Simulation summary

With HSE06, we obtain for YZnIn (P63/mmc) (remark: doubtful: it includes the strain energy of another functional's geometry) a relative energy vs. the C2/m polymorph of -25.94 meV per atom. Calculations on hexagonal diamond (carbon) with PBEsol+D3 (remark: doubtful: it includes the strain energy of another functional's geometry) yield a relative energy vs. the C2/m polymorph of -205.5 meV per atom. With r2SCAN, we obtain for MgZnO2 (P3m1) (remark: doubtful: it includes the strain energy of another functional's geometry) a relative energy vs. the C2/m polymorph of 3.36 meV per atom. Calculations on alpha-oxygen (started as C2/c) with RPA@r²SCAN (remark: doubtful: the result may have an error that comes from the set-up or the analysis) yield a relative energy vs. the C2/m polymorph of -10.98 meV per atom. Calculations on 1T-niobium ditelluride (P-3m1) with OFR2 (remark: doubtful: it includes the strain energy of another functional's geometry) yield a relative energy vs. the C2/m polymorph of 36.67 meV per atom. Calculations on indium antimonide (Cmcm) with HSE06 (remark: doubtful: it includes the strain energy of another functional's geometry) yield a relative energy vs. the C2/m polymorph of -141.9 meV per atom. Calculations on CaCu2Sn2 (Cmcm) with HSE06 (remark: doubtful: it includes the strain energy of another functional's geometry) yield a relative energy vs. the C2/m polymorph of 39.97 meV per atom. Calculations on LaO2 (Fm-3m) with SevenNet-l3i5 (machine-learned potential) yield a relative energy vs. the C2/m polymorph of 236.5 meV per atom. With MS-PBEl, we obtain for SrP (Fm-3m) (remark: doubtful: it includes the strain energy of another functional's geometry) a relative energy vs. the C2/m polymorph of 263.7 meV per atom. Calculations on SbSe2 (C2/m) (started as C2) with r²SCAN+D3(BJ) yield a relative energy vs. the C2/m polymorph of 0.44 meV per atom. With RPA@r²SCAN, we obtain for AsSb (Fm-3m) a relative energy vs. the C2/m polymorph of 83.85 meV per atom. With HSE12+SOC, we obtain for Ti5Ir (Cmmm) (remark: doubtful: it includes the strain energy of another functional's geometry) a relative energy vs. the C2/m polymorph of 18.26 meV per atom. Calculations on monoclinic NaSbS2 (C2/c) (started as P-1) with SevenNet-0 (machine-learned potential) yield a relative energy vs. the C2/m polymorph of -15.00 meV per atom. Calculations on scandium oxide (R-3c) with TPSS (remark: doubtful: it includes the strain energy of another functional's geometry) yield a relative energy vs. the C2/m polymorph of -42.97 meV per atom. Calculations on gallium oxide (Pbcn) with SevenNet-0 (machine-learned potential) yield a relative energy vs. the C2/m polymorph of 84.60 meV per atom. With RPA@r²SCAN, we obtain for scandium dioxide (P42/mnm) a relative energy vs. the C2/m polymorph of 423.8 meV per atom. Calculations on Nb3Cr (P4/mmm) with SevenNet-l3i5 (machine-learned potential) (remark: doubtful) yield a relative energy vs. the C2/m polymorph of -58.23 meV per atom. Calculations on silica (I41/amd) with PBEsol yield a relative energy vs. the C2/m polymorph of 16.21 meV per atom. Calculations on Cs3RhF6 (Fm-3m) with r2SCAN yield a relative energy vs. the C2/m polymorph of 5.44 meV per atom. With OFR2, we obtain for Zn3Sb2 (R-3c) (remark: doubtful: it includes the strain energy of another functional's geometry) a relative energy vs. the C2/m polymorph of 55.16 meV per atom. With MACE-MPA-0 (machine-learned potential), we obtain for BaBiO3 (Fm-3m) a relative energy vs. the C2/m polymorph of 20.88 meV per atom. With HSE06, we obtain for argutite (germanium dioxide) (remark: doubtful: two programs disagree under PBEsol) a relative energy vs. the C2/m polymorph of -47.33 meV per atom.